Simulation summary

* RbHS (P21/m), +0.75% biaxial strain in the (010) plane: r²SCAN average volume per atom 26.8 Å3/atom